platinum dialuminide (Fm-3m), CaF2-type lattice, uniaxial strain perpendicular to (110), no lateral (Poisson) relaxation | RPBE (remark: past the first instability in r2SCAN) | true tensile stress at 18% strain 21.0 GPa | true tensile stress at 21% strain 21.6 GPa | true tensile stress at 24% strain 21.4 GPa | true tensile stress at 27% strain 20.5 GPa
amorphous In-Ga-Zn oxide (In:Ga:Zn = 10:1:1), In atom (bonded to 5 O; 3.70 Å from the defect) at an O vacancy holding one H (charge +1; as H on metal; the missing O was bonded to 3 In and 1 Ga; nearest metals Ga at 1.9 Å, In at 2.3 Å, In at 2.5 Å, In at 2.8 Å and In at 3.5 Å) | r²SCAN (remark: not checked against measurements; a learned potential made the glass; without the cell's charged background, about 0.2 eV higher per unit of positive charge; with the core hole its sign may differ) | In 1s BE shift (initial state only) vs. mean In BE of the defect-free film 0.03 eV | defect-induced initial-state shift in the In 1s binding energy of the same atom 0.07 eV
AlP (F-43m) with a substitutional tin concentration of 1.5×10²¹ cm⁻³ (6.25% of the aluminum sublattice), neutral dopants in a periodic supercell, undoped r2SCAN lattice parameters, without SOC | HSE06 on r²SCAN geometries (remark: this method missed its lab check) | rigid-band conductivity effective mass of the pure host at the same free-electron density 0.444 mₑ | unscreened plasma frequency ħω_p (rigid-band model of the undoped host, same electron density) 2.17 eV
gas-phase dissociation SbH2(SMe)⁺ → SbH2 + SMe⁺ (rearranged) | ωB97M-V//ωB97X-D3(BJ) (remark: not checked against measurements) | dissociation energy at 0 K 1.66 eV
gaseous Co(SiHCl2)Cl | ωB97M-V//ωB97X-D3(BJ) (remark: a ground state's spin is unsure) | spin multiplicity of the ground state 4
zinc telluride (F-43m), under uniaxial tension along [100], all other stress components relaxed | r²SCAN (remark: past the first instability in r2SCAN) | E_strain at tensile strain ε = 45% 755.2 meV/atom | E_strain at tensile strain ε = 47.5% 815.8 meV/atom
gas-phase oxidative addition RhCp(CO) + H2S → RhHCp(SH)(CO) | ωB97X-D3(BJ) | entropy of activation at 298 K with respect to the free reactants (singlet channel, 1 bar standard state) -151.6 J/(mol K) | ΔZPE‡ (singlet, relative to separated reactants) 7.1 kJ/mol
amorphous 2:1:2 indium-gallium-zinc oxide, O atom (bonded to 1 In, 1 Ga and 1 Zn; 3.22 Å from the defect) at an O vacancy (charge +2; the missing O was bonded to 3 In; nearest metals In at 2.3 Å, In at 2.4 Å, In at 2.5 Å, Zn at 3.2 Å and In at 3.4 Å) | HSE06 on r²SCAN geometries (remark: such values missed their lab check; a learned potential made the glass; includes a lasting rearrangement of the glass) | ¹⁷O C_Q 5.39 MHz
hydrogen abstraction from H2O2* by acac*, yielding OOH* and Hacac*, on Pt(111), Hacac: acetylacetone (enol), acac: acetylacetonate | optB88-vdW//rev-vdW-DF2 (remark: not checked against measurements) | reaction energy with each species adsorbed separately -0.11 eV
CH3OH* → CH2OH* + H* on Mo(110) already carrying 8.0 × 10¹⁴ O adatoms/cm², slab cell with a surface area of 1.12 nm² | rev-vdW-DF2 (remark: not checked against measurements) | reaction energy with each species adsorbed separately 0.03 eV
reactant complex of the gas-phase ligand exchange SiH2(CH3)(N(CH3)2) + AlH3 → SiH3N(CH3)2 + AlH2(CH3), multiplicity = 1 | ωB97X-D3(BJ) | entropy with respect to the infinitely separated reactants (298 K, 1 bar) -160.0 J/(mol K) | length of the additional N-Al bond between the two reactants 2.04 Å | bond order (Mayer) of the additional N···Al bonding interaction between the reactants 0.50 | net Hirshfeld charge on the first reactant moiety 0.31 e
amorphous SiO2 with 4.1 F atoms/nm², N atom (bonded to 2 C and Hf; N-C 1.44 to 1.46 Å, N-Hf 2.03 Å) of intact adsorbed HfCp(NMe2)3, 0.69 nm⁻² coverage | HSE06 ΔSCF on r²SCAN+rVV10 geometries (remark: its lab check passed, but had no case like this; one small patch, and a learned potential made the glass; the surface is metastable, as it has a lower form) | N 1s binding energy (referenced to the vacuum level of the adsorbate-free surface, calibrated to one measured line) 403.56 eV
reaction Ti(NH3)CpCl2* → Ti(NH3)CpCl* + Cl* on N/Ti-terminated TiN(100) | harmonic transition-state theory on rev-vdW-DF2 (remark: this method missed its lab check on barriers; a lower minimum than the products' lies just after the saddle) | log10 of the reverse reaction rate per site in s⁻¹ at unit coverages and 300 °C 9.8
AlEt3 adsorbed on amorphous HfO2 with 6.7 F per nm², not dissociated, surface concentration 0.84E14 cm-2 | ωB97M-V//r²SCAN+rVV10 (remark: not checked against measurements; one small patch, and a learned potential made the glass; counts from the monomer, though the vapour can be largely dimers; the surface is metastable, as it has a lower form) | adsorption energy (negative if bound) -2.02 eV
aqueous cleavage of the Si-Ge bond of Si(OH)-Ge at a corner of a ten-atom cage cut from silicon and capped with H, as on a (111) face, with Si elsewhere (a cluster model of SiGe) by water, direct pathway with no adduct intermediate, in pure water, 3 extra water molecules treated explicitly | ωB97M-V/SMD//B3LYP-D4 (remark: this method missed its lab check; ωB97M-V's barriers for Ge and SiGe are far above those from measured etch rates) | gas-phase electronic energy term in the Gibbs free energy barrier ΔG‡ at 25 °C 72.8 kJ/mol | solvation contribution to the Gibbs free energy of activation (implicit solvent, 25 °C) -35.4 kJ/mol | zero-point correction to the Gibbs free energy barrier at 25 °C -8.5 kJ/mol | thermal enthalpy component of the free energy barrier at 25 °C -0.2 kJ/mol | entropic contribution (−TΔS‡) to the Gibbs free energy of activation at 25 °C 46.4 kJ/mol
one gallium atom on an unsupported 1T-phase SnS2 monolayer with one sulfur vacancy on the upper side | rev-vdW-DF2 on r²SCAN+rVV10 geometries (remark: the same calculation in r2SCAN+rVV10 missed its lab check; a lower state that displaces an atom of the sheet isn't counted) | depth of the deepest binding site below the free-atom energy (positive if bound) 2.71 eV | lowest-energy-site energy with respect to an adatom on the pristine monolayer -0.30 eV